[r2SCAN molecular dynamics] bare TiN(100), one impact of a neutral 25 eV Cl atom, incident along the normal, aimed at a point 0.1 Å from the highest Ti atom, on a line that passes 0.10 Å from Ti 0.2 Å below the top and 0.10 Å from N 2.2 Å below the top, slab at 0 K (remark: not checked against measurements; one trajectory, not a mean): final kinetic energy of the scattered Cl atom = 1.56 eV, kinetic energy of reflected chlorine normalised to its impact energy (E/E_0) = 6.2 %, exit angle of the scattered Cl from the surface normal = 24 degrees, total scattering angle of reflected Cl with respect to the incident beam direction = 156 degrees